Computed values

## monoclinic Br₄IK₅ [C2/m]
r2SCAN results
mean distance from the K site to its 6 nearest neighbours: 3.355 Å